DFT results

Q: What does r²SCAN give for Zn8S5Se2Te (P3m1, no. 156) (+1.5% biaxial strain in the (0001) plane)?
A: The lattice constant a is 3.981 Å, the lattice constant c is 25.45 Å, the density is 4.606 g/cm³, the mean distance to the nearest neighbour is 2.377 Å, the shortest distance from S to its first shell of neighbours is 2.332 Å and the longest distance from S to its first shell of neighbours is 2.401 Å.

Task: estimate the GGA-PBEsol result for ordered Sn0.625Si0.375 (P-4m2, no. 115) (+1.12% shear strain between [110] and [001]).
Answer: density of states within about 0.2 eV of the Fermi level 0.148 states/eV per atom, energy relative to the unstrained cell 0.383 meV/atom and shear stress 0.381 GPa

Task: estimate the GGA-PBEsol result for Ni3In2Sn3 (R-3m, no. 166).
Answer: volume 18.5 Å³/atom

Q: What does BEEF-vdW give for C12H36Cl12O6S6Tc3 (P-1, no. 2) (at 3 GPa)?
A: The largest spin moment on one atom is 2.332 μB.

Q: What does PET-OMat-S (machine-learned potential) give for CrMnCu6 (P4/mmm) (remark: not the ground state; without LO-TO splitting)?
A: The highest zone-center phonon is 250 cm-1.

Task: estimate the GGA-PBEsol result for Ni2Pd8Ga (C2/m, no. 12) (spins ferromagnetic).
Answer: density of states within about 0.4 eV of the Fermi level 1.249 states/eV per atom, spin polarisation near the Fermi level -33.60 % and largest spin moment on one atom 0.783 μB

Task: estimate the r²SCAN+rVV10 result for NaAuTe2 (C2/m).
Answer: density of states within about 0.2 eV of the Fermi level 0.161 states/eV per atom and mean Fermi velocity 8.469 10⁵ m/s

Task: estimate the vdW-DF3-opt1 result for Na2AgTlF6 (R3).
Answer: electron effective mass 0.57 m_e

Task: estimate the r²SCAN+rVV10 result for SnGeS3 (P21/c).
Answer: hole mass (harmonic mean over directions) 0.709 m_e

Task: estimate the GAM result for K5CuAs2 (R-3m, no. 166).
Answer: formation energy -0.14 eV/atom

Q: What does rSCAN give for Hf4AlC2Se (P-6m2, no. 187)?
A: The density of states within about 0.2 eV of the Fermi level is 0.180 states/eV per atom.

Task: estimate the GGA-PBEsol result for Cu3Au-type PtCu3 (+3% uniaxial strain along [110]).
Answer: volume 12.5 Å³/atom

Q: What does HSEsol+SOC give for CsScH2P2O8 (P21/c) (+4.5% uniaxial strain along [100], other dimensions held)?
A: The computed band gap is 6.72 eV.

Task: estimate the GFN1-xTB (tight binding) result for B2PAs (I-42d, no. 122).
Answer: hole mass (harmonic mean over directions) 0.218 m_e

Task: estimate the mBEEF result for Mg5Pd4Pt (P4/mmm, no. 123) (+1.12% shear strain between [100] and [001]).
Answer: energy relative to the unstrained cell 0.481 meV/atom and shear stress 0.900 GPa

Task: estimate the HSE06+D3(BJ) result for Hf3S5Te (P3m1).
Answer: density of states within about 0.2 eV of the Fermi level 0.147 states/eV per atom

Task: estimate the GGA-PBEsol result for Pt3Ni2Al (Cmmm).
Answer: volume 13.2 Å³/atom

Q: What does vdW-DF-cx give for V2TaIr9 (P4/mmm, no. 123)?
A: The density of states within about 0.4 eV of the Fermi level is 0.593 states/eV per atom.

Task: estimate the PBEsol+D3 result for simple hexagonal Si (P6/mmm, no. 191) (started as Cmcm) (remark: doubtful: differences from other cells or methods may come from unequal k-meshes, smearings or other settings).
Answer: reflectance at 589 nm 69.99 %, refractive index at 589 nm 4.979 and extinction coefficient at 589 nm 5.532
In the lab, Si (Fd-3m) shows a refractive index of 3.44 (bulk).

Q: What does GGA-PBEsol give for MnCo2Pd9 (P4/mmm) (on the lattice of MnCo2Ni9)?
A: The transverse speed of sound in a polycrystal is 3.708 km/s and the elastic Debye temperature is 566.6 K.

Q: What does r²SCAN give for Zn4SSe3 (Amm2) (-1% uniaxial strain along [010])?
A: The volume is 21.8 Å³/atom.

Q: What does PBEsol+U give for ZnHfO3 (R3c, no. 161)?
A: The computed band gap is 3.79 eV.

Q: What does r²SCAN give for InAl4P4Sb (R3m, no. 160)?
A: The formation energy is -0.53 eV/atom.

Task: estimate the HSE result for MoNi3 (Pmmn) (-1.2% biaxial strain in the (010) plane).
Answer: computed band gap 0.00 eV

Task: estimate the HSE12s result for Fe3Co3Cu4 (P3m1, no. 156) (on the lattice of Fe3Co3Pd4).
Answer: computed band gap 0.00 eV

Task: estimate the HSE result for LaTaO4 (Cmc21) (-1.5% uniaxial strain along [100]).
Answer: computed band gap 5.06 eV

Task: estimate the r²SCANh result for MgGeS3 (Pnma).
Answer: computed smallest direct gap 1.163 eV and median energy of the optical transitions 4.163 eV

Task: estimate the rVV10 result for He (Fm-3m, no. 225).
Answer: computed smallest direct gap 18.04 eV

Task: estimate the GGA-PBEsol result for PbRhF6 (R-3m, no. 166).
Answer: density of states within about 0.2 eV of the Fermi level 0.745 states/eV per atom, spin polarisation near the Fermi level -90.09 % and largest spin moment on one atom 0.641 μB

Q: What does TM give for Au2NiSn (P4/mmm, no. 123)?
A: The density of states within about 0.2 eV of the Fermi level is 0.595 states/eV per atom.

Q: What does LDA give for CBrN (P4/nmm, no. 129)?
A: The formation energy is 0.41 eV/atom.
In the lab, CBrN (Pmmn) shows a formation enthalpy of 33.58 kcal/mol (298 K).

Q: What does PET-MAD-S 1.6 (machine-learned potential) give for TlInP2S6 (P21, no. 4)?
A: The formation energy is -0.48 eV/atom.